Simulation summary

We ran r2SCAN ΔSCF on r2SCAN+rVV10 geometries on a surface W atom (bonded to 10 W, and to C and Co of the adsorbate; level with the adsorbate-free surface's top heavy atom) beside the adsorbed product of the step Co(C5H5)(CO)* → Co(C5H5)* + CO* (earlier: CoCp(CO)2 dissociates at its bond to CO) on bare W(110) surface (areal coverage of 0.88 per square nanometer) (remark: its lab check passed, but had no case like this; the product may have lower forms) and found that its binding energy of the W 4f7/2 photoemission line (zero at the Fermi level, calibrated using one measured line) is 31.29 eV, its tungsten 4f7/2 core-electron binding energy shift (ΔCEBE) from the same level in the substrate is -0.10 eV, its initial-state W 4f7/2 chemical shift referenced to the substrate signal is 0.11 eV and its W 4f7/2 XPS shift due to final-state effects, measured from the substrate's own peak is -0.21 eV.